| compound | case | functional | remark | result |
|---|---|---|---|---|
| bare, unpassivated (0001) surface of the α polymorph of Al2O3 | C atom (in C2H5Al; bonded to 3 H and C) of reacted AlEt3 (split into C2H5Al (on O) and 2 × C2H5 (on Al)), surface coverage 0.73 nm⁻² | HSE06 ΔSCF on r2SCAN+rVV10 geometries | its lab check passed, but had no case like this; other products may be lower | C 1s core-level binding energy (CLBE, from the surface's pre-adsorption vacuum level, aligned to one measured peak) 288.88 eV |
| α-cristobalite SiO2 (101) with silanol number αOH = 4.9 nm⁻² (single silanols) | C atom (in C6H18N3O3Sn; bonded to 2 H, N and O) of the adsorbed product of the step O-Sn(NMe2)3* + O3 → O-Sn(NMe2)2(NMeCH2-OOOH)* (earlier: Sn(NMe2)4 binds at O-H and loses NMe2 as HNMe2), surface coverage 0.61 nm⁻² | HSE06 ΔSCF on r2SCAN+rVV10 geometries | its lab check passed, but had no case like this; the product may have lower forms | C 1s core-level binding energy (CLBE, from the surface's pre-adsorption vacuum level, aligned to one measured peak) 293.29 eV |
| a-HfO2 (6.7 OH/nm²) | C atom (in C5H9O2; bonded to 3 H and C; one of 3 alike) of reacted tBuCOOH (split into C5H9O2 (on Hf) and H (on O)), surface coverage 0.84 nm⁻² | PBEsol ΔSCF on r2SCAN+rVV10 geometries | its lab check passed, but had no case like this; one small patch, and a learned potential made the glass; other products may be lower | C 1s core-level binding energy (CLBE, from the surface's pre-adsorption vacuum level, aligned to one measured peak) 289.85 eV |
| Ru(0001)-(2×2) with 0.25 ML of O in hcp sites | C atom (bonded to 3 H and In; one of 3 alike) of intact adsorbed InMe3, surface coverage 0.99 nm⁻² | PBEsol ΔSCF on r2SCAN+rVV10 geometries | its lab check passed, but had no case like this; at best metastable, as a reacted form is lower | C 1s XPS peak position on a Fermi-referenced binding-energy scale calibrated with one measured line 282.63 eV |
| H-terminated Si(100)-(2×1) (one H per dimer atom) | C atom (in C3H9HfO3; bonded to 3 H and O; one of 3 alike) of the adsorbed product of the step Si-H* + Hf(OMe)4 → Si-Hf(OMe)3* + MeOH, surface coverage 0.85 nm⁻² | PBEsol ΔSCF on r2SCAN+rVV10 geometries | its lab check passed, but had no case like this; the product may have lower forms | C 1s core-level binding energy (CLBE, from the surface's pre-adsorption vacuum level, aligned to one measured peak) 291.52 eV |
| half-monolayer (2×1) phase of O in triply coordinated sites on Mo(110) | C atom (bonded to 3 H and C; one of 4 alike) of intact adsorbed SiH3(NiPr2), surface coverage 0.89 nm⁻² | r2SCAN ΔSCF on r2SCAN+rVV10 geometries | its lab check passed, but had no case like this; at best metastable, as a reacted form is lower; the hole is probably overscreened in this small cell | C 1s XPS peak position on a Fermi-referenced binding-energy scale calibrated with one measured line 284.54 eV |